DFT results

PBE predicts that titanium(III) oxyfluoride (TiOF) (R-3m) has a magnetic moment per atom of 0.33 μ_B/atom.